Computed values

| Crystal | Symmetry | Theory | Result |
|---|---|---|---|
| Sc2Co3Ge5 | Cmc21 | r2SCAN | logarithmic mean energy of the phonons that couple in r2SCAN 15.9 meV; London penetration depth without defects in r2SCAN 76 nm; coherence length without defects in r2SCAN 641 nm; product of λ and the phonons' mean square energy in r2SCAN 164 meV² |
| Zr2TaSi2 | #127 | r2SCAN | logarithmic mean energy of the phonons that couple in r2SCAN 22.2 meV; product of λ and the phonons' mean square energy in r2SCAN 123 meV² |
| Sr3Au4Ge4 | #71 | r2SCAN | logarithmic mean energy of the phonons that couple in r2SCAN 8.1 meV; London penetration depth without defects in r2SCAN 64 nm; coherence length without defects in r2SCAN 256 nm; spread of the superconducting gap over the Fermi surface in r2SCAN 53 %; product of λ and the phonons' mean square energy in r2SCAN 85 meV² |